| Compound | Space group | Case | Theory | Remark | Calculated bandgap [eV] | measured |
|---|---|---|---|---|---|---|
| TiZrCl₈ | P2 | +1.5% (001) biaxial strain, out-of-plane dimension fixed | r²SCAN | - | 2.82 | - |
| Al₂MgAs₂ | R3̄m | - | GGA-PBEsol | - | 0.00 | - |
| Pb2OF5 | C2/m | on the lattice of Sn2OF5 | LAK | - | 1.21 | - |
| B2 CsBr | - | at a pressure of 3 GPa | GW (G0W0 from PBE) | - | 6.78 | CsBr (Pm-3m) at ambient pressure: band gap 7.3 eV |
| scheelite-type ReAgO₄ | - | biaxially strained by +2.4% in the (100) plane | r²SCAN | - | 2.26 | - |
| Al₂GaPAs₂ | P3m1 | at a pressure of 3 GPa | GW (G0W0 from PBE) | - | 1.79 | - |
| Zn₂CdMgO₄ | P3m1 | - | GW (G0W0 from PBE) | - | 1.48 | - |
| AgInS2 | Pmm2 | - | GGA-PBEsol | doubtful: the gap is so narrow that the bands may be crossed or inverted | 0.12 | AgInS2 (chalcopyrite, I-42d): band gap 1.87 eV (300 K) |